Within r2SCAN, a Zn atom (neighbours O at 1.88, 1.88, 1.95 and 2.03 Å; nearest metal In at 2.96 Å; 3.88 Å from the defect) at interstitial H (charge +1; as a hydroxyl; nearest metals Zn at 2.4 Å, In at 2.6 Å, In at 2.7 Å, Ga at 2.9 Å and In at 3.4 Å) in a-InGaZnO4 at a low density of 5.53 g/cm³ (remark: not checked against measurements; a learned potential made the glass; includes a lasting rearrangement of the glass; without the cell's charged background, about 0.2 eV higher per unit of positive charge; with the core hole its sign may differ) is found to have a Zn 1s binding energy shift without final-state effects, relative to the Zn average in the defect-free film of -0.21 eV and an initial-state chemical shift of the Zn 1s XPS binding energy from the same atom's defect-free value of -0.15 eV.